Simulation summary

[r2SCAN molecular dynamics] AlN(10-10) terminated by one OH per surface Al atom and one H per surface N atom, recoil ejection of Al from the surface, one trajectory with 24.74 eV imparted along the outward normal to Al lying 3.09 Å below the uppermost atom and held to the surface by 4 Al-N bonds, 0.93 nm² surface cell at 0 K: height of the Al atom above its initial position at 4.11 fs = 0.54 angstrom, height of the Al atom above its initial position at 8.5 fs = 1.07 angstrom, height of the Al atom above its initial position at 12.38 fs = 1.52 angstrom, height of the Al atom above its initial position at 17.34 fs = 2.05 angstrom, height of the Al atom above its initial position at 22.76 fs = 2.58 angstrom, height of the Al atom above its initial position at 27.68 fs = 3.01 angstrom